| compound | case | functional | remark | Co 2p3/2 binding energy shift relative to the substrate peak [eV] |
|---|---|---|---|---|
| bare Co(0001) surface | surface Co atom (bonded to H and 9 Co; level with the adsorbate-free surface's top heavy atom; one of 2 alike) beside reacted BuSH (split into C4H9S (on Co) and H (on Co)), surface coverage 1.19 nm⁻² | PBEsol ΔSCF on r²SCAN+rVV10 geometries | its lab check passed, but had no case like this; other products may be lower; about the mean of a spin-split line | -0.13 |